Relaxed structures from a DFT study of interstitial H near the interface of amorphous La2O3 on amorphous SiO2

They can include metastable forms and reference structures, such as a clean host or a free molecule. Learned potentials proposed many of the starting structures, and made any amorphous part.

A periodic cell (HLa36O124Si35, net moment 1 μB), relaxed in r2SCAN:
196
Lattice="11 0 0 0 11 0 0 0 26.0342" pbc="T T T"
Si 1.335 3.995 0.018
O 4.55 5.724 0.019
La 4.88 10.497 0.157
O 5.712 8.051 0.331
O 0.915 8.279 0.31
La 1.438 1.032 0.637
O 7.503 10.819 0.682
O 10.087 0.429 0.769
La 8.708 3.049 0.778
O 2.675 3.408 0.793
O 0.104 3.395 0.887
La 10.309 6.469 0.936
O 2.934 10.38 1.125
La 2.845 7.064 1.404
O 6.26 3.414 1.526
O 8.814 5.023 2.219
O 9.554 8.29 2.542
La 7.254 8.976 2.5
O 5.368 10.471 2.525
O 0.945 6.137 2.579
O 8.6 2.034 2.834
La 6.471 5.388 2.779
O 4.095 5.756 2.932
O 1.366 1.075 2.962
La 10.043 0.053 3.27
La 6.289 1.595 3.28
La 2.671 3.87 3.318
O 2.722 8.29 3.416
La 3.128 10.585 3.532
O 4.095 2.326 4.111
O 6.396 7.511 4.083
La 0.219 7.594 4.211
La 9.562 3.92 4.26
O 8.023 10.199 4.409
O 6.977 4.109 4.548
O 0.443 9.902 4.816
O 0.957 3.693 4.876
O 10.112 1.642 5.018
La 4.024 7.142 4.99
O 6.332 1.426 5.634
O 3.555 4.936 5.611
O 9.986 5.836 5.638
La 1.231 1.525 5.757
O 3.032 10.716 6
La 5.312 3.444 6.123
O 1.803 7.368 6.095
La 7.426 8.514 6.104
La 8.421 0.984 6.415
La 1.422 5.133 6.766
O 5.256 8.163 6.888
La 1.306 9.453 7.051
O 8.727 3.097 7.543
O 7.365 10.306 7.649
O 10.596 0.16 7.704
O 1.499 2.78 7.711
La 4.852 10.526 7.718
La 8.789 5.608 7.783
O 8.881 7.928 7.846
O 6.264 4.952 8.08
O 5.016 2.004 8.255
O 10.902 5.225 8.611
O 2.787 9.874 8.665
O 2.895 5.391 8.855
La 4.835 6.78 9.032
La 10.558 2.784 9.156
La 7.004 2.952 9.237
La 9.304 9.837 9.175
La 3.167 2.941 9.361
O 5.181 9.125 9.799
O 8.874 1.339 10.036
O 8.57 4.505 10.128
La 1.168 6.06 10.442
O 0.168 8.607 10.544
O 1.138 3.658 10.72
O 2.615 1.208 10.894
La 2.793 9.784 10.891
O 6.131 6.566 11.116
O 3.188 7.269 11.132
O 8.492 9.817 11.433
O 4.157 3.801 11.518
O 6.511 2.397 11.56
La 6.353 8.853 11.684
La 8.032 5.34 12.114
La 8.511 1.141 12.232
Si 5.375 3.167 12.406
O 4.792 10.517 12.435
La 1.986 2.574 12.559
O 10.643 6.239 12.63
La 10.282 8.749 12.664
La 4.248 6.09 12.774
O 0.004 1.444 13.023
O 1.549 9.703 13.101
O 5.995 4.431 13.194
O 1.936 5.051 13.19
O 8.832 3.361 13.255
O 4.599 2.075 13.383
O 8.181 7.581 13.364
Si 4.72 0.469 13.709
Si 0.56 5.618 13.817
O 5.671 7.694 13.9
O 9.491 10.686 14.042
O 3.332 0.214 14.517
Si 10.592 0.78 14.457
Si 2.048 10.206 14.535
O 6.094 0.31 14.6
Si 7.127 7.727 14.594
Si 9.455 3.49 14.728
O 10.748 4.497 14.685
O 0.941 6.847 14.881
O 0.867 0.101 15.241
O 9.951 2.046 15.31
O 3.512 6.347 15.405
O 2.512 8.899 15.398
O 7.36 9.125 15.402
O 8.287 4.085 15.709
O 7.415 6.572 15.708
Si 2.215 7.357 15.732
Si 6.705 10.504 15.879
O 5.641 4.741 16.168
Si 7.236 5.123 16.368
Si 4.23 5.4 16.573
O 7.807 0.404 16.657
O 3.11 4.281 16.929
O 5.472 10.224 16.894
O 2.064 7.29 17.349
O 0.957 2.886 17.715
O 4.47 6.386 17.838
Si 8.276 1.141 18.006
O 7.571 5.149 17.971
O 9.884 1.326 18.103
Si 2.382 3.508 18.147
O 7.551 2.578 18.18
Si 3.32 7.404 18.383
Si 5.177 9.853 18.429
O 3.894 8.89 18.493
O 3.393 2.33 18.586
Si 10.736 2.551 18.73
O 9.745 3.827 18.897
Si 8.119 3.929 18.885
O 6.493 9.131 19.087
O 4.816 0.197 19.256
O 7.855 0.318 19.32
O 1.996 4.498 19.382
Si 3.765 1.295 19.766
O 2.861 6.92 19.83
Si 7.585 9.906 20.01
O 0.345 2.168 20.197
O 9.021 9.173 20.237
O 2.427 0.553 20.297
O 7.611 4.036 20.415
Si 2.541 5.502 20.52
O 4.428 2.167 20.959
Si 1.069 1.004 21.06
O 3.889 4.821 21.081
O 0.047 10.764 21.146
O 0.326 8.176 21.183
Si 10.241 9.373 21.3
O 6.853 10.181 21.415
O 1.504 5.892 21.717
Si 4.41 3.51 21.855
Si 7.459 3.786 22.001
Si 1.351 7.443 22.207
O 2.868 8.069 22.228
O 5.882 3.813 22.4
O 8.034 2.33 22.471
O 1.504 1.481 22.559
O 8.156 4.978 22.816
O 9.576 9.416 22.764
Si 6.301 10.118 22.901
O 4.751 9.685 23.036
O 3.454 3.28 23.139
Si 3.887 8.369 23.436
O 6.358 0.573 23.607
O 0.817 7.734 23.71
H 0.936 10.674 23.748
Si 2.368 2.216 23.756
O 7.171 9.06 23.754
Si 7.582 1.64 23.886
O 4.891 7.2 23.869
Si 8.747 8.713 23.946
O 8.982 7.138 23.956
Si 8.314 5.682 24.267
O 8.806 0.802 24.56
O 1.304 3.085 24.631
O 0.867 10.29 24.63
O 3.189 1.268 24.756
O 3.005 8.729 24.768
O 7.059 2.733 24.912
Si 1.341 8.734 24.905
O 6.882 5.971 24.991
O 9.243 4.936 25.306
Si 5.523 6.795 25.352
O 9.209 9.299 25.378
La 4.89 3.368 25.767
O 1.367 5.572 25.882
Si 8.894 10.828 25.91

A periodic cell (HLa36O124Si35, charge +1), relaxed in r2SCAN:
196
Lattice="11 0 0 0 11 0 0 0 26.0342" pbc="T T T"
Si 1.336 3.941 0.04
La 4.868 10.461 0.103
O 5.678 8.127 0.213
O 0.905 8.243 0.306
La 1.347 0.981 0.582
O 7.405 10.841 0.619
O 10.011 0.394 0.771
La 8.679 3.013 0.768
O 2.691 3.364 0.811
O 0.091 3.329 0.88
La 10.273 6.447 0.939
O 2.938 10.456 1.077
La 2.793 7.009 1.423
O 6.088 3.271 1.514
O 8.752 4.981 2.189
O 5.331 10.538 2.427
O 9.496 8.273 2.547
La 7.219 8.955 2.476
O 0.877 6.108 2.593
O 8.599 2.029 2.813
La 6.438 5.293 2.819
O 1.298 1.013 2.904
O 4.073 5.705 2.911
La 10.018 0.03 3.288
La 6.344 1.509 3.433
La 2.692 3.783 3.351
O 2.727 8.282 3.393
La 3.093 10.611 3.521
O 4.062 2.162 4.048
O 6.377 7.465 4.031
La 9.605 3.887 4.235
La 0.178 7.563 4.238
O 7.894 10.262 4.32
O 6.959 4.001 4.551
O 0.373 9.859 4.848
O 0.964 3.621 4.898
O 10.064 1.623 5.031
La 4.003 7.12 4.976
O 3.566 4.875 5.581
O 9.992 5.789 5.617
O 6.288 1.384 5.76
La 1.172 1.474 5.85
O 2.994 10.686 5.975
O 1.803 7.328 6.077
La 7.394 8.538 6.09
La 5.322 3.454 6.21
La 8.438 1.005 6.512
La 1.429 5.094 6.782
O 5.239 8.169 6.847
La 1.313 9.403 7.069
O 8.722 3.108 7.564
O 10.594 0.13 7.671
O 7.358 10.284 7.653
La 4.848 10.556 7.699
O 1.462 2.77 7.756
La 8.791 5.604 7.773
O 8.881 7.927 7.774
O 6.265 4.943 8.047
O 5 2.018 8.296
O 10.904 5.244 8.613
O 2.771 9.961 8.663
O 2.899 5.388 8.837
La 4.829 6.789 9.045
La 10.538 2.84 9.24
La 9.317 9.8 9.172
La 6.997 2.961 9.281
La 3.147 2.933 9.409
O 5.166 9.131 9.781
O 8.846 1.341 10.021
O 8.584 4.505 10.132
La 1.176 6.09 10.453
O 0.141 8.573 10.504
O 1.139 3.683 10.756
La 2.832 9.82 10.893
O 2.614 1.227 10.95
O 6.143 6.57 11.094
O 3.204 7.279 11.105
O 8.501 9.811 11.414
O 4.162 3.816 11.531
O 6.515 2.413 11.584
La 6.363 8.855 11.671
La 8.04 5.349 12.132
La 8.501 1.129 12.237
Si 5.377 3.185 12.427
O 4.83 10.55 12.408
La 1.983 2.597 12.614
O 10.652 6.25 12.635
La 10.287 8.747 12.659
La 4.251 6.107 12.781
O 0.001 1.435 12.998
O 1.564 9.68 13.081
O 8.846 3.358 13.235
O 6 4.455 13.203
O 1.955 5.082 13.184
O 8.185 7.593 13.345
O 4.603 2.092 13.401
Si 4.738 0.48 13.698
Si 0.574 5.628 13.82
O 5.681 7.713 13.88
O 9.498 10.676 14.026
Si 10.599 0.772 14.438
O 3.346 0.199 14.489
Si 2.061 10.193 14.515
O 6.114 0.317 14.585
Si 7.135 7.738 14.582
Si 9.47 3.484 14.71
O 10.779 4.473 14.658
O 0.944 6.842 14.897
O 0.881 0.098 15.209
O 9.957 2.037 15.29
O 3.526 6.349 15.404
O 2.52 8.894 15.389
O 7.371 9.131 15.391
O 8.307 4.096 15.683
O 7.427 6.575 15.683
Si 2.226 7.354 15.738
Si 6.72 10.512 15.869
O 5.661 4.745 16.164
Si 7.257 5.128 16.353
O 7.828 0.406 16.641
Si 4.248 5.399 16.571
O 3.132 4.273 16.913
O 5.483 10.236 16.88
O 2.08 7.292 17.354
O 0.985 2.867 17.703
O 4.484 6.382 17.838
Si 8.301 1.149 17.986
O 7.608 5.159 17.952
O 9.91 1.323 18.092
O 7.58 2.589 18.149
Si 2.397 3.515 18.138
Si 3.34 7.406 18.384
Si 5.186 9.864 18.414
O 3.911 8.894 18.483
O 3.417 2.363 18.621
Si 10.765 2.543 18.724
O 9.776 3.823 18.889
Si 8.152 3.934 18.861
O 6.505 9.147 19.076
O 4.832 0.21 19.242
O 7.875 0.337 19.305
O 1.981 4.531 19.341
Si 3.776 1.293 19.772
O 2.89 6.928 19.838
Si 7.574 9.94 20.004
O 0.375 2.164 20.193
O 2.439 0.529 20.276
O 8.996 9.202 20.298
O 7.63 4.034 20.391
Si 2.531 5.505 20.498
O 4.421 2.138 21
Si 1.104 1.008 21.065
O 3.854 4.789 21.073
O 0.287 8.177 21.193
O 0.057 10.785 21.173
Si 10.244 9.405 21.318
O 6.808 10.249 21.387
O 1.492 5.895 21.695
Si 4.408 3.504 21.858
Si 7.459 3.794 21.971
Si 1.323 7.437 22.195
O 2.817 8.112 22.208
O 5.885 3.845 22.374
O 1.59 1.53 22.528
O 8.008 2.334 22.467
O 8.164 4.975 22.801
O 9.627 9.451 22.821
Si 6.271 10.133 22.869
O 4.721 9.711 23.038
O 3.505 3.297 23.192
Si 3.845 8.395 23.402
O 6.343 0.561 23.625
O 0.808 7.67 23.719
O 7.153 9.041 23.672
Si 2.42 2.196 23.767
O 4.853 7.209 23.793
Si 7.549 1.652 23.876
Si 8.717 8.708 23.927
O 8.962 7.137 23.957
H 0.1 10.341 23.977
Si 8.29 5.677 24.25
O 0.888 10.245 24.531
O 8.788 0.83 24.559
O 1.331 3.029 24.655
O 3.276 1.295 24.801
O 2.993 8.729 24.77
O 6.999 2.727 24.911
O 6.833 5.969 24.943
Si 1.327 8.691 24.894
O 9.188 4.931 25.315
Si 5.494 6.844 25.271
O 9.143 9.306 25.367
La 4.864 3.516 25.701
O 1.353 5.518 25.911
Si 8.816 10.833 25.895
O 4.521 5.791 26.007

A periodic cell (HLa36O124Si35, charge +1), relaxed in r2SCAN:
196
Lattice="11 0 0 0 11 0 0 0 26.0342" pbc="T T T"
Si 1.373 3.892 0.059
La 4.865 10.435 0.051
O 5.688 8.095 0.237
O 0.928 8.221 0.317
O 7.393 10.84 0.408
La 1.355 0.878 0.522
O 9.961 0.407 0.776
La 8.723 3.024 0.824
O 2.748 3.34 0.809
O 0.135 3.275 0.905
La 10.326 6.467 0.912
O 2.993 10.422 1.102
La 2.811 7.055 1.39
O 6.147 3.285 1.496
O 8.789 4.986 2.21
O 5.404 10.584 2.389
O 9.501 8.341 2.534
La 7.21 8.977 2.506
O 0.908 6.133 2.576
O 8.599 2.014 2.84
La 6.449 5.324 2.802
O 1.278 0.904 2.926
O 4.093 5.724 2.909
La 10.04 0.015 3.318
La 2.698 3.824 3.342
O 2.751 8.305 3.391
La 6.344 1.546 3.457
La 3.144 10.633 3.508
O 4.044 2.169 4.031
O 6.391 7.481 4.035
La 0.175 7.559 4.24
La 9.602 3.896 4.274
O 7.879 10.269 4.357
O 6.942 4.021 4.539
O 0.969 3.642 4.89
O 0.285 9.814 4.931
O 10.08 1.633 5.05
La 4.004 7.139 4.972
O 3.569 4.892 5.581
O 9.986 5.805 5.629
O 6.289 1.42 5.78
La 1.196 1.485 5.845
O 2.974 10.689 5.975
O 1.802 7.339 6.076
La 7.41 8.541 6.113
La 5.331 3.492 6.229
La 8.443 1.006 6.515
La 1.44 5.106 6.788
O 5.245 8.185 6.852
La 1.3 9.406 7.091
O 8.731 3.117 7.567
O 10.604 0.18 7.719
O 7.363 10.295 7.665
La 4.847 10.565 7.704
O 1.487 2.783 7.75
La 8.8 5.619 7.804
O 8.892 7.941 7.812
O 6.271 4.957 8.051
O 5.008 2.031 8.311
O 10.916 5.244 8.62
O 2.778 9.98 8.672
O 2.904 5.398 8.843
La 4.831 6.803 9.054
La 10.554 2.821 9.223
La 9.325 9.824 9.194
La 7.009 2.965 9.29
La 3.156 2.941 9.418
O 5.168 9.142 9.784
O 8.846 1.36 10.041
O 8.579 4.528 10.137
La 1.179 6.088 10.463
O 0.154 8.599 10.519
O 1.139 3.687 10.759
La 2.829 9.83 10.901
O 2.614 1.237 10.96
O 6.143 6.586 11.102
O 3.204 7.288 11.11
O 8.509 9.831 11.431
O 4.162 3.833 11.542
O 6.519 2.433 11.595
La 6.368 8.873 11.672
La 8.041 5.365 12.138
La 8.502 1.145 12.258
Si 5.378 3.204 12.436
O 4.838 10.569 12.41
La 1.982 2.609 12.619
O 10.652 6.267 12.652
La 10.295 8.764 12.673
La 4.252 6.125 12.79
O 0 1.447 13.009
O 1.575 9.695 13.098
O 8.853 3.375 13.242
O 6.001 4.473 13.214
O 1.954 5.096 13.192
O 8.183 7.618 13.349
O 4.605 2.108 13.409
Si 4.751 0.497 13.702
Si 0.576 5.643 13.834
O 5.676 7.739 13.881
O 9.508 10.685 14.05
O 3.368 0.203 14.504
Si 10.607 0.786 14.452
Si 2.074 10.21 14.531
O 6.141 0.343 14.575
Si 7.13 7.76 14.584
Si 9.474 3.498 14.718
O 10.782 4.487 14.673
O 0.948 6.854 14.915
O 0.898 0.126 15.22
O 9.958 2.051 15.301
O 3.529 6.366 15.418
O 2.517 8.91 15.413
O 7.362 9.145 15.408
O 8.305 4.107 15.686
O 7.42 6.587 15.673
Si 2.228 7.369 15.758
Si 6.717 10.534 15.872
O 5.657 4.755 16.172
Si 7.252 5.143 16.346
Si 4.25 5.42 16.587
O 7.822 0.403 16.68
O 5.447 10.281 16.85
O 3.126 4.308 16.951
O 2.091 7.301 17.375
O 0.978 2.913 17.736
O 4.503 6.407 17.848
O 7.611 5.181 17.944
Si 8.296 1.163 18.015
O 9.905 1.343 18.12
O 7.576 2.606 18.15
Si 2.398 3.543 18.174
Si 3.354 7.421 18.402
Si 5.189 9.89 18.387
O 3.923 8.912 18.49
O 3.413 2.369 18.615
Si 10.763 2.564 18.752
O 9.765 3.839 18.922
Si 8.145 3.955 18.851
O 6.542 9.173 18.979
O 4.846 0.224 19.245
O 7.863 0.373 19.354
O 2.011 4.537 19.406
Si 3.775 1.299 19.765
O 2.916 6.943 19.858
Si 7.601 9.918 19.955
O 0.384 2.183 20.215
O 9.046 9.213 20.205
O 2.439 0.525 20.259
O 7.593 4.065 20.373
Si 2.549 5.539 20.553
O 4.404 2.156 20.996
Si 1.118 1.01 21.066
O 3.881 4.827 21.133
O 0.301 8.2 21.193
O 0.039 10.816 21.175
Si 10.25 9.417 21.287
O 6.817 10.083 21.355
O 1.508 5.944 21.742
Si 4.408 3.507 21.876
Si 7.465 3.794 21.943
Si 1.321 7.495 22.243
O 2.828 8.141 22.224
O 8.064 2.323 22.399
O 5.906 3.78 22.4
O 1.628 1.526 22.52
O 9.528 9.466 22.742
O 8.185 4.933 22.8
Si 6.302 10.034 22.846
O 4.747 9.695 23.073
O 3.515 3.293 23.212
Si 3.829 8.4 23.444
O 6.441 0.499 23.531
O 0.796 7.803 23.741
O 7.163 8.97 23.704
H 9.707 0.522 23.836
Si 7.561 1.633 23.771
Si 2.455 2.158 23.776
O 4.832 7.2 23.821
O 9.017 7.088 23.883
Si 8.746 8.649 23.882
Si 8.32 5.656 24.24
O 8.929 0.732 24.391
O 1.354 2.957 24.682
O 0.836 10.378 24.73
O 3.361 1.279 24.79
O 2.995 8.765 24.799
O 7.114 2.605 24.918
O 6.863 5.979 24.911
Si 1.287 8.872 24.933
O 9.207 4.918 25.318
Si 5.512 6.824 25.277
O 9.191 9.224 25.336
La 4.892 3.481 25.715
O 1.374 5.468 25.916
Si 8.87 10.71 25.908
O 4.569 5.747 26.019

A periodic cell (HLa36O124Si35, charge -1), relaxed in r2SCAN:
196
Lattice="11 0 0 0 11 0 0 0 26.0342" pbc="T T T"
La 4.889 10.516 0.009
Si 1.226 3.904 0.111
O 5.669 8.145 0.256
O 0.956 8.232 0.299
La 1.24 0.844 0.443
O 7.351 10.862 0.464
La 8.595 2.986 0.725
O 9.961 0.227 0.798
La 10.189 6.593 0.815
O 2.627 3.434 0.863
O 0.021 3.222 0.953
O 2.993 10.51 1.055
La 2.707 6.997 1.383
O 5.981 3.301 1.598
O 8.729 5.095 2.145
La 7.261 9.034 2.32
O 5.391 10.591 2.398
O 0.772 6.127 2.573
O 9.519 8.404 2.735
O 8.584 2.062 2.83
La 6.478 5.35 2.834
O 1.271 0.896 2.925
O 4.098 5.785 2.916
La 10.03 0.024 3.257
La 2.842 3.821 3.306
O 2.632 8.294 3.381
La 3.157 10.611 3.413
La 6.354 1.538 3.456
La 9.822 3.944 4.007
O 6.395 7.564 3.962
O 4.001 2.11 4.136
La 0.201 7.598 4.228
O 7.86 10.379 4.303
O 6.918 4.035 4.576
O 1.101 3.664 4.793
La 4.017 7.205 4.938
O 10.16 1.731 5.003
O 0.284 9.906 4.997
O 3.644 4.964 5.587
O 10.076 5.709 5.584
La 1.303 1.486 5.658
O 6.272 1.401 5.818
O 3.065 10.594 5.924
La 7.448 8.574 5.96
O 1.843 7.367 6.139
La 5.351 3.5 6.233
La 8.481 1.037 6.391
La 1.486 5.094 6.726
O 5.312 8.183 6.819
La 1.34 9.461 7.071
O 1.58 2.734 7.64
O 8.734 3.066 7.614
O 7.434 10.31 7.595
La 4.905 10.588 7.609
La 8.849 5.578 7.703
O 8.925 7.913 7.673
O 10.58 0.254 7.787
O 6.293 4.961 8.043
O 5.054 2.015 8.339
O 10.942 5.162 8.555
O 2.823 10.119 8.651
O 2.938 5.342 8.834
La 4.869 6.769 8.989
La 10.615 2.665 9.077
La 9.291 9.796 9.1
La 7.048 2.971 9.294
La 3.175 2.881 9.379
O 5.186 9.105 9.768
O 8.88 1.36 10.065
O 8.55 4.596 10.132
La 1.176 6.009 10.397
O 0.145 8.524 10.456
O 1.14 3.608 10.702
La 2.89 9.802 10.847
O 2.649 1.194 10.967
O 6.128 6.556 11.097
O 3.194 7.254 11.073
O 8.512 9.788 11.374
O 4.169 3.787 11.533
O 6.533 2.399 11.601
La 6.382 8.833 11.653
La 8.049 5.339 12.132
La 8.518 1.109 12.232
Si 5.384 3.166 12.433
O 4.873 10.536 12.414
La 1.977 2.57 12.577
O 10.641 6.223 12.634
La 10.308 8.724 12.588
La 4.253 6.092 12.735
O 0.013 1.384 13
O 1.58 9.652 13.044
O 8.857 3.332 13.24
O 5.996 4.44 13.211
O 1.946 5.054 13.151
O 4.616 2.072 13.414
O 8.189 7.614 13.351
Si 4.752 0.46 13.705
Si 0.574 5.598 13.805
O 5.679 7.693 13.877
O 9.502 10.629 14.025
Si 10.607 0.72 14.434
O 3.349 0.166 14.474
Si 2.073 10.149 14.483
O 6.103 0.296 14.628
Si 7.131 7.726 14.583
Si 9.485 3.447 14.71
O 10.791 4.441 14.656
O 0.957 6.8 14.892
O 0.888 0.032 15.2
O 9.977 1.997 15.285
O 2.554 8.841 15.337
O 3.529 6.28 15.399
O 7.336 9.099 15.441
O 8.323 4.054 15.693
O 7.432 6.532 15.655
Si 2.247 7.311 15.719
Si 6.715 10.499 15.913
O 5.672 4.702 16.18
Si 7.269 5.094 16.348
Si 4.258 5.358 16.585
O 7.835 0.394 16.669
O 3.152 4.236 16.975
O 5.495 10.264 16.953
O 2.105 7.285 17.335
O 0.984 2.836 17.733
O 4.505 6.378 17.82
O 7.624 5.142 17.944
Si 8.291 1.129 18.029
O 9.899 1.304 18.113
O 7.574 2.573 18.195
Si 2.379 3.502 18.197
Si 3.359 7.397 18.375
O 3.93 8.881 18.488
Si 5.198 9.865 18.484
O 3.381 2.354 18.726
Si 10.76 2.517 18.756
O 9.777 3.806 18.898
Si 8.155 3.93 18.885
O 6.513 9.14 19.137
O 4.794 0.191 19.322
O 7.859 0.313 19.34
O 1.911 4.555 19.349
O 2.901 6.917 19.819
Si 3.723 1.257 19.866
Si 7.621 9.905 20.062
O 0.352 2.136 20.222
O 2.38 0.482 20.333
O 9.058 9.196 20.303
O 7.643 4.084 20.407
Si 2.508 5.516 20.505
O 3.827 4.747 21.007
Si 1.053 0.985 21.141
O 4.36 2.094 21.101
O 0.407 8.235 21.169
O 10.975 10.806 21.302
Si 10.258 9.354 21.416
O 6.887 10.181 21.461
O 1.536 5.945 21.73
Si 4.364 3.513 21.88
Si 7.43 3.873 21.996
Si 1.4 7.507 22.224
O 2.91 8.159 22.198
O 5.844 3.892 22.328
O 1.592 1.594 22.54
O 8.001 2.439 22.516
O 8.079 5.09 22.813
O 9.615 9.144 22.85
Si 6.396 10.072 22.967
O 4.804 9.763 23.117
O 3.442 3.393 23.211
Si 3.894 8.445 23.433
O 6.562 0.512 23.683
O 0.905 7.738 23.738
Si 2.4 2.243 23.793
O 4.882 7.232 23.8
O 7.143 8.889 23.762
Si 7.571 1.783 23.957
O 8.992 7.118 24.183
Si 8.743 8.745 24.178
Si 8.254 5.693 24.312
H 8.759 10.416 24.266
O 1.289 3.004 24.716
O 0.876 10.334 24.674
O 3.321 1.373 24.792
O 3.047 8.777 24.789
O 8.845 1.346 24.864
O 6.779 2.832 24.864
Si 1.343 8.847 24.905
O 6.795 5.949 25.038
O 9.138 4.837 25.311
Si 5.476 6.877 25.298
La 4.764 3.576 25.742
O 9.033 8.973 25.807
Si 8.816 10.752 25.773
O 1.185 5.477 25.939
O 4.43 5.857 25.988

A periodic cell (HLa36O124Si35, charge -1), relaxed in r2SCAN:
196
Lattice="11 0 0 0 11 0 0 0 26.0342" pbc="T T T"
La 5.01 10.538 0.06
O 4.596 5.874 0.193
O 5.819 8.177 0.153
O 0.754 8.314 0.2
La 1.23 0.391 0.255
Si 1.326 3.878 0.328
O 7.503 0.014 0.548
La 10.298 6.342 0.727
La 8.534 2.926 0.768
O 9.851 0.74 0.951
O 3.065 10.077 0.989
O 2.718 3.405 1.057
O 10.993 3.58 1.204
La 2.711 7.24 1.388
O 6.015 3.334 1.478
O 8.676 5.223 2.069
La 7.361 9.246 2.392
O 5.377 10.767 2.372
O 1.292 0.695 2.604
La 6.387 5.583 2.62
O 0.646 6.216 2.607
O 4.087 6.166 2.945
O 9.588 8.813 2.863
O 8.538 2.35 2.989
La 10.103 0.246 3.284
La 3.267 4.022 3.431
O 2.456 8.384 3.422
La 3.152 10.625 3.373
La 6.327 1.752 3.515
La 10.228 4.141 3.752
O 6.49 7.701 3.954
O 5.818 4.098 4.166
La 0.237 7.789 4.25
O 3.714 1.947 4.403
O 7.844 10.58 4.365
O 1.396 3.821 4.712
O 10.406 1.978 4.939
La 4.034 7.495 5.034
O 0.492 10.18 5.08
O 10.148 5.746 5.525
La 1.548 1.658 5.588
O 3.679 5.282 5.693
O 6.572 1.905 5.808
O 3.456 10.1 5.902
La 7.564 8.655 5.963
O 1.792 7.529 6.226
La 8.66 1.182 6.292
La 5.243 3.667 6.387
La 1.562 5.217 6.746
O 5.52 8.127 6.923
La 1.482 9.654 7.086
O 7.543 10.451 7.541
O 1.727 2.803 7.579
O 8.889 3.141 7.635
La 8.964 5.633 7.71
O 9.05 7.998 7.657
La 5.037 10.519 7.695
O 10.655 0.401 7.812
O 6.439 4.992 7.983
O 5.149 2.009 8.355
O 0.022 5.167 8.601
O 2.888 10.83 8.686
O 3.011 5.441 8.79
La 10.71 2.648 9.015
La 4.952 6.714 8.963
La 9.377 9.916 9.079
La 7.15 2.961 9.249
La 3.16 2.33 9.419
O 5.065 9.106 9.713
O 8.953 1.387 10.065
O 8.548 4.653 10.134
La 1.377 5.809 10.416
O 0.337 8.896 10.438
O 1.252 3.467 10.698
La 2.757 9.754 10.827
O 6.162 6.577 11.099
O 3.23 7.234 11.126
O 2.659 1.035 11.264
O 8.504 9.787 11.326
O 6.529 2.322 11.536
O 4.149 3.694 11.478
La 6.36 8.842 11.62
La 8.074 5.363 12.128
La 8.541 1.114 12.216
Si 5.387 3.109 12.363
O 4.861 10.472 12.431
La 10.332 8.766 12.542
O 10.633 6.252 12.602
La 2.006 2.572 12.689
La 4.298 6.066 12.741
O 0.017 1.386 13.02
O 6.011 4.391 13.126
O 1.931 5.071 13.107
O 1.586 9.606 13.08
O 8.848 3.32 13.232
O 8.195 7.664 13.342
O 4.65 2.039 13.403
Si 4.749 0.427 13.698
Si 0.558 5.614 13.769
O 5.684 7.688 13.859
O 9.516 10.608 14.019
Si 10.609 0.709 14.443
O 3.352 0.157 14.492
Si 2.081 10.134 14.505
O 6.1 0.265 14.63
O 10.789 4.436 14.614
Si 7.133 7.73 14.57
Si 9.483 3.434 14.697
O 0.946 6.798 14.869
O 0.892 0.024 15.212
O 9.971 1.988 15.291
O 3.508 6.245 15.393
O 2.56 8.827 15.37
O 7.3 9.068 15.488
O 7.43 6.503 15.611
O 8.326 4.041 15.686
Si 2.233 7.291 15.708
Si 6.689 10.482 15.929
O 5.656 4.682 16.138
Si 7.253 5.076 16.32
Si 4.226 5.293 16.56
O 7.83 0.352 16.687
O 3.141 4.125 16.9
O 5.457 10.297 16.969
O 2.066 7.231 17.32
O 0.921 2.78 17.72
O 4.439 6.272 17.834
O 7.581 5.123 17.924
Si 8.251 1.103 18.047
Si 2.333 3.446 18.137
O 9.856 1.273 18.182
O 7.532 2.551 18.16
Si 3.318 7.336 18.36
O 3.909 8.814 18.439
Si 5.137 9.846 18.479
O 3.304 2.314 18.752
Si 10.715 2.508 18.784
O 9.715 3.788 18.916
Si 8.09 3.905 18.869
O 6.462 9.13 19.128
O 1.863 4.568 19.211
O 4.675 0.137 19.348
O 7.78 0.317 19.367
O 2.843 6.896 19.812
Si 3.639 1.232 19.909
Si 7.5 9.927 20.105
O 0.332 2.189 20.258
O 2.3 0.489 20.436
O 7.519 4.033 20.377
Si 2.373 5.484 20.431
O 8.921 9.236 20.477
O 3.627 4.696 21.046
O 4.28 2.082 21.14
Si 0.98 1.039 21.224
O 0.312 8.309 21.252
O 10.862 10.891 21.344
O 6.619 10.227 21.418
Si 10.18 9.441 21.519
O 1.274 5.88 21.552
Si 4.23 3.499 21.921
Si 7.282 3.786 21.958
Si 1.263 7.386 22.195
O 5.71 3.938 22.331
O 2.841 7.85 22.26
O 7.727 2.289 22.416
O 1.473 1.657 22.641
O 8.027 4.941 22.793
Si 6.18 9.976 22.923
O 9.581 9.32 23.003
O 4.647 9.514 23.185
O 3.351 3.38 23.287
Si 3.85 8.113 23.487
O 7.107 8.836 23.569
O 6.277 0.393 23.704
O 0.738 7.478 23.712
O 4.969 6.996 23.811
Si 7.385 1.613 23.874
Si 2.33 2.227 23.91
O 8.934 7.009 24.113
Si 8.63 8.588 24.077
Si 8.248 5.537 24.281
O 1.394 10.084 24.27
O 8.711 0.981 24.517
Si 1.357 8.597 24.774
O 3.291 1.334 24.852
O 6.754 2.692 24.86
O 2.993 8.159 24.866
O 1.263 2.908 24.957
O 6.85 5.817 25.097
H 10.364 10.614 25.142
O 9.199 4.685 25.213
Si 5.566 6.818 25.348
O 8.776 9.159 25.569
La 4.748 3.586 25.722
Si 9.022 10.891 25.802
O 1.412 5.444 26
